DFT results

Within PBEsol, wurtzite cadmium telluride is found to have a crystallographic density Dx of 5.821 g/cc, a mean distance to the closest neighbouring atom of 2.811 Å, an a of 4.585 Å, a c of 7.521 Å and a Te-site bond length averaged over the 4 nearest neighbours of 2.812 Å. As measured, it has a density of 5.9 g/cm³ (wurtzite, 300 K) and a = 4.57, c = 7.47 Å (hexagonal). Within PBEsol, Ti₂TaRu₃ (P4/mmm) is found to have a crystallographic density Dx of 11.02 g/cc, a mean distance to the closest neighbouring atom of 2.655 Å, an a of 3.072 Å, a c of 9.263 Å and a Ta-site bond length averaged over the 14 nearest neighbours of 2.868 Å.